We ran r²SCAN+D3 on BaN2 (C2/m) and found that its max. atomic moment is 0.30 Bohr magnetons, its magnetization is 0.00 T and its FM stabilisation energy against the most favourable competing order is -43 meV per magnetic atom. We ran r²SCAN+rVV10 on InSeBr (P3m1) and found that its electron DOS mass is 0.21 m₀, its electron effective mass in the lightest direction is 0.18 m₀, its maximum directional electron effective mass is 0.29 m₀, its energy separation to the next conduction band at the CBM is 3.66 eV, its valence-band DOS effective mass is 4.22 m₀ and its m_h* along the lightest direction is 2.28 m₀.